compound	symmetry	case	method	remark	theoretical Eg [eV]
yttrium sulfide fluoride (YSF)	Pnma, orthorhombic	ε_biax = -3% in the (001) plane, all other strains zero	PBEsol	-	2.86
Co₂BaF₆	P-31m, trigonal	+1.6% axial strain in the [11-20] direction	HSE06	-	5.07
Al₃PtWTi	Amm2, orthorhombic	-3% axial strain in the [010] direction	WC	-	0.00
K2HgSiSe4	I-42m	-	HSE06	-	2.73
CoSrO₆I	P312, trigonal	lattice fixed to that of SrRhO₆I	HSE06	doubtful: two programs disagree under PBEsol	4.03
RuPdSrGe₂	I-4m2, tetragonal	lattice fixed to that of SrNiRuGe₂	HISS	-	0.00
tetrachlorosilane (SiCl₄)	C2/c, monoclinic	external pressure of 3 GPa	HSE06+D3(BJ)	-	7.21
SnHfS₂	R-3m, rhombohedral	-	HISS	-	0.00
Al₂Sr₃Se₆	I4/mmm, tetragonal	-	HISS	-	0.00
FePTe	P21/c	on the lattice of FeAsTe	PBE0	-	2.60
Ti2PtSi2	Immm	-	LDA	-	0.00
AlBi₃Te₆	R3m, rhombohedral	-	HSE06+D3(BJ)	-	0.41
Al2Si	P4/nmm	-	HSE12s	-	0.00
In₂NP	P3m1, trigonal	ε_biax = +1.5% in the (0001) plane, all other strains zero	HSE06	-	0.00
InAgIrMg	F-43m, cubic	-	LDA	-	0.00
V₂WN	C2/m, monoclinic	-	r2SCAN	-	0.00